Ir(cyclo[CCH2CH2CHCHCH2CH2CH])(MeCp) adsorbed on Ir(100) was studied in rev-vdW-DF2 (remark: this method missed its lab check; an adsorbate's ring lies on the surface, and has nearly left its metal), where its formation energy relative to Ir(s), CH4(g) and H2(g) equals 10.27 eV. Within ωB97X-D3(BJ), gaseous Sc(vinyl)3⁻ (doublet, rearranged, anion of: trivinylscandium) is found to have a zero-point vibrational energy (ZPVE) of 3.263 eV. Within GGA-PBEsol, the band of the O-H stretch of hydrogen-bonded OH bonded to Ga and In (one mode per cell) at the reacting site before the step O-GaMe2* + H2O → O-GaMe(OH)* + CH4 (earlier: GaMe3 binds at O-H and loses Me as CH4) on a-InGaZnO4 surface at a coverage of 6.9 OH/nm² (cell area 1.2 nm²) (remark: such values missed their lab check in r2SCAN+rVV10; one small patch, and a learned potential made the glass; noisy force constants) is found to have a harmonic vibrational wavenumber ν̃ of 3145 cm-1. aqueous Ge-Si scission with OH⁻ as the etching species (GeH2(SiH3)-SiH3 cluster for SiGe) (direct mechanism with no adduct intermediate, 4 additional explicit waters, etchant concentration 1 mol/L) was studied in ωB97M-V/C-PCM//B3LYP-D4 (remark: this method missed its lab check; no saddle was found, so a constrained structure stands in for it), where its G_rel(TS1) for Ge-O formation, Ge-Si scission and H transfer (T = 25 °C, separated reactants = 0) equals 117.7 kJ mol⁻¹. interstitial H in amorphous In-Ga-Zn oxide (In:Ga:Zn = 10:1:1) (177-atom sample no. 4) was studied in HSE06 (relaxed in HSE06) + transition-state theory with r2SCAN prefactors (remark: a learned potential made the glass; the activation energy is too high, to judge by measurements), where its log10 of the defect diffusion coefficient in cm²/s for charge state +1 at 100 °C equals -20.5, its log10 of the defect diffusion coefficient in cm²/s for charge state +1 at 200 °C equals -16.7, its log10 of the defect diffusion coefficient in cm²/s for charge state +1 at 300 °C equals -14.2 and its log10 of the defect diffusion coefficient in cm²/s for charge state +1 at 400 °C equals -12.5. Cobalt replacing boron (Co_B) in c-BN (charge -1, spin 3/2, about Td symmetry, nucleus: Co with 4 N at 1.82 Å, part of the defect and with the most spin) was studied in PBEsol on HSE06 geometries (remark: not checked against measurements), where its CQ(⁵⁹Co) equals 0.00 MHz. Cleavage fracture along a (0001) sheet of O_i defects in Co (P63/mmc) (O coverage 4.78 atoms nm⁻² or 1 per 4 primitive 1×1 cells, no net cell charge, cleavage through a 1.98 Å interlayer gap) was studied in GGA-PBEsol (remark: not checked against measurements), where its rigid ΔW_sep per O atom (doped minus pure crystal) equals -2.43 eV, its peak tensile stress in unrelaxed cleavage equals 26.7 GPa and its peak traction change Δσ_max/σ_max,0 relative to the pure crystal equals -26.5 %. Within a mean-field microkinetic model on rev-vdW-DF2 (worse than guessing on published processes), thermal atomic layer deposition of NiSi2 on the Si-terminated NiSi2(111) surface from Ni(EtCp)2 followed by Si3H8 (doses: 10 Pa for 2 s then 100 Pa for 10 s, with 5 s purges) (remark: this model missed its lab check; growth from the precursor alone may be false; the model has no sink for the precursor's carbon, so any that stays limits growth; saturation is unsure, as dense layers rebuild the surface) is found to have a lowest deposition temperature within the ALD window, scanned from 50 to 400 °C of 75 °C. Ti-N scission by HCl at an oxidized Ti nitride surface (aqueous, cluster model Ti(OH)3-NH2) (3 more waters included explicitly, 1 mol dm⁻³ etchant with its components already associated, metal first takes up the new ligand) was studied in ωB97M-V/C-PCM//B3LYP-D4 (remark: this method missed its lab check; the change with temperature is unreliable; the metal has fewer neighbors than in many solids, so may react far more easily than its film; the metal may hold too few waters; ωB97M-V's barriers on metals are below measured ones), where its log10 k (Eyring, per bond, k in s⁻¹, 80 °C, 1 M preassociated etchant) equals 7.0. Within r2SCAN ΔSCF, the complex formed by interstitial nickel and selenium on a lattice site (Ni_i–Se_Si) in diamond cubic Si (charge 0, atom: Si with 3 Si at 2.33 to 2.35 Å and 1 Se at 2.48 Å, 2.5 Å from the defect) (remark: such values missed their lab check; one k-point can split like atoms by about 0.3 eV; the frozen core may make Si's shifts 10 to 20% too large) is found to have a ΔEB(Si 2p) relative to the perfect crystal of 0.28 eV, an initial-state Si 2p binding-energy shift with respect to the pristine crystal of 0.62 eV and a core-hole screening component of the silicon 2p XPS chemical shift vs. the defect-free crystal of -0.34 eV. Si on Hf's site next to W on Hf's site in monoclinic HfO2 (P21/c) (charge 0, spin 1, about C1 symmetry, nucleus: Hf with 7 O at 2.03 to 2.30 Å, 3.32 Å from the atom with the most spin) was studied in DD-PBE0 on HSE06 geometries (remark: hardly checked against measurements for such a metal; the isotropic part lacks core polarization), where its ¹⁷⁷Hf isotropic hyperfine parameter a_iso equals 10.0 MHz and its ¹⁷⁷Hf anisotropic hyperfine parameter b (A∥ = a + 2b) equals 0.32 MHz. Within DFT-LDA, m-phase Hf0.5Zr0.5O2 (P21/c) with a tin content of 6.25% of all cations (epitaxially strained to the (111) plane of the polar phase at +2% biaxial strain, in its own lowest-energy orientation, single Hf15Zr15Sn2O64 SQS) (remark: not checked against measurements) is found to have a smallest pseudocubic lattice constant of 4.907 Å, a pseudocubic lattice parameter bpc, with apc ≤ bpc ≤ cpc of 5.062 Å and a longest edge of the pseudocubic cell of 5.277 Å.